Relaxed structures from a DFT study of a free-standing (110) film of 12 cation layers cut from anatase (I41/amd) TiO2; with 3 H2O taken up on each face per 25 Å² cell

They can include metastable forms, forms that only their symmetry keeps from distorting, and reference structures, such as a clean host or a free molecule. Many lattices were held, and may come from another functional. Learned potentials proposed many of the starting structures, and made any amorphous part.

A film (12 H, 30 O and 12 Ti atoms), relaxed in r2SCAN+rVV10:
54
Lattice="5.3382 0 0 2.6691 4.7649 0 0 0 35.7" pbc="T T F"
H 1.923 2.465 7
O 6.539 2.357 7.624
H 6.519 3.207 8.128
H 3.878 0.775 8.507
H 1.265 0.967 8.557
O 6.603 4.713 9
O 1.224 0.119 9.077
H 2.923 4.726 9.236
O 2.626 1.972 10.511
Ti 5.38 4.651 10.525
H 1.707 2.324 10.57
O 5.398 2.818 10.568
O 4.013 0.384 11.795
Ti 4.033 2.403 11.808
O 3.947 4.385 11.798
O 5.291 1.976 13.192
O 2.645 2.786 13.162
Ti 7.989 4.75 13.178
O 1.324 0.392 14.487
Ti 6.661 2.378 14.491
O 6.642 4.361 14.495
O 2.647 1.978 15.834
O 5.326 2.778 15.846
Ti 5.32 4.756 15.841
O 3.983 0.398 17.168
Ti 3.982 2.378 17.162
O 3.974 4.363 17.158
O 5.309 1.984 18.51
O 2.648 2.783 18.505
Ti 7.994 4.762 18.509
O 1.331 0.404 19.821
Ti 6.645 2.379 19.829
O 6.658 4.367 19.841
O 2.636 1.989 21.182
O 5.324 2.784 21.18
Ti 5.334 4.762 21.18
O 3.978 0.416 22.517
Ti 3.965 2.375 22.492
O 3.952 4.369 22.467
O 5.322 2.019 23.847
Ti 0.04 0.003 23.866
O 2.714 2.783 23.902
O 1.39 0.437 25.112
Ti 1.312 2.27 25.142
O 6.619 4.369 25.149
H 5.701 4.725 25.092
H 3.756 2.409 26.474
O 5.419 2.415 26.634
O 2.78 2.48 26.653
H 2.675 3.342 27.136
H 5.577 3.204 27.166
H 5.224 0.823 27.461
O 5.127 0.007 28.002
H 0.441 0.109 28.7

A film (12 H, 30 O and 12 Ti atoms), relaxed in r2SCAN+rVV10:
54
Lattice="5.3382 0 0 2.6691 4.7649 0 0 0 35.4" pbc="T T F"
H 3.55 2.261 6.989
O 4.209 2.363 7.681
H 4.113 1.549 8.225
H 6.423 3.934 8.527
H 3.989 3.793 8.553
O 3.883 4.655 9.037
O 6.583 4.722 9.059
H 2.907 4.725 9.215
Ti 2.681 0.106 10.548
O 5.379 2.771 10.544
O 2.601 1.938 10.577
H 6.298 2.415 10.6
O 4.006 0.358 11.845
Ti 3.95 2.374 11.824
O 3.945 4.359 11.788
Ti 0.026 0.003 13.198
O 5.348 1.963 13.175
O 2.704 2.774 13.221
O 1.357 0.39 14.506
Ti 6.662 2.381 14.51
O 6.675 4.36 14.513
Ti 2.686 0.002 15.859
O 2.661 1.975 15.866
O 5.34 2.777 15.851
O 4.016 0.398 17.184
Ti 4.004 2.383 17.182
O 4.008 4.364 17.179
Ti 0.018 0.007 18.525
O 5.339 1.987 18.526
O 2.679 2.788 18.526
O 1.357 0.407 19.839
Ti 1.347 2.385 19.852
O 6.686 4.371 19.859
Ti 2.694 0.013 21.192
O 2.669 1.988 21.195
O 5.358 2.784 21.204
O 3.999 0.415 22.534
Ti 4.03 2.378 22.52
O 3.982 4.372 22.488
Ti 0.07 0.04 23.869
O 5.308 2.013 23.898
O 2.702 2.788 23.893
H 5.711 4.687 25.032
O 1.418 0.424 25.103
Ti 1.45 2.271 25.186
O 6.638 4.379 25.193
H 4.281 2.478 26.486
O 2.65 2.354 26.643
O 5.27 2.44 26.648
H 6.603 4.71 26.917
H 2.668 1.612 27.271
H 5.487 3.168 27.269
O 6.206 4.711 27.822
H 6.964 4.654 28.411

A film (12 H, 30 O and 12 Ti atoms), relaxed in r2SCAN+rVV10:
54
Lattice="5.3382 0 0 2.6691 4.7649 0 0 0 34.8" pbc="T T F"
H 3.078 2.773 6.995
O 2.288 2.519 7.483
H 1.592 0.764 7.912
H 6.794 3.99 8.058
H 2.613 2.405 8.409
O 4.08 0.036 8.612
O 1.359 0.124 8.606
H 5.049 0.204 8.795
Ti 2.551 0.093 10.069
O 2.641 1.993 10.103
O 5.411 2.832 10.104
H 6.33 2.478 10.18
O 3.94 4.4 11.33
O 4.011 0.406 11.38
Ti 3.957 2.366 11.378
Ti 5.304 0.023 12.74
O 5.345 1.986 12.734
O 2.694 2.797 12.75
O 1.348 0.4 14.047
Ti 6.666 2.378 14.058
O 6.666 4.372 14.059
Ti 2.658 0.004 15.403
O 2.662 1.98 15.408
O 5.341 2.781 15.399
O 4.003 0.398 16.731
Ti 4.005 2.377 16.727
O 3.995 4.363 16.723
Ti 5.337 0.001 18.071
O 5.337 1.981 18.067
O 2.677 2.781 18.074
O 1.341 0.399 19.39
Ti 1.346 2.375 19.395
O 6.67 4.362 19.399
Ti 2.675 0 20.741
O 5.345 2.772 20.739
O 2.654 1.978 20.751
O 3.978 4.346 22.048
O 3.995 0.393 22.065
Ti 4.037 2.356 22.059
Ti 0.045 0.012 23.421
O 5.33 1.972 23.418
O 2.732 2.743 23.469
H 5.68 4.665 24.619
O 1.361 0.386 24.696
Ti 1.451 2.285 24.73
O 6.599 4.311 24.694
H 4.291 2.174 26.004
O 2.641 2.254 26.194
O 5.259 2.343 26.187
H 4.054 4.738 26.392
H 5.214 3.154 26.741
H 2.407 1.615 26.888
O 4.379 4.624 27.318
H 3.59 4.367 27.805
